DFT results

H-passivated Si(100)-2×1 surface made up of H–Si–Si–H dimers, band of the skeletal bend at CH bonded to two C and Ru (mixed with the antisymmetric Ru-C stretch of CH bonded to two C and Ru; the lower in wavenumber of 2 such; one mode per cell) at the reacting site after the step Si-H* + Ru(EtCp)(dmpd) → Si-Ru(EtCp)* + Hdmpd (dmpd = 2,4-dimethylpentadienyl), 1.2 nm² surface cell by DFT (PBEsol) (remark: not checked against measurements; the product may have lower forms; rough, from few k-points) -> sum of the two in-plane components of the infrared intensity per cell 7.8 km/mol
dehydroxylated α-quartz SiO2(0001) with a siloxane-bridge termination, band of the Si-N stretch of N bonded to two C and Si (mixed with the symmetric N-C stretch of CH3 bonded to N; motion of the slab's own bonds; one mode per cell) at the reacting site after the step SiMe3(NMe2) → SiMe3* + NMe2*, 1.4 nm² surface cell by DFT (PBEsol) (remark: not checked against measurements; the product may have lower forms; less sure, as it couples to atoms that were held) -> surface-normal component of the infrared intensity per cell 26 km/mol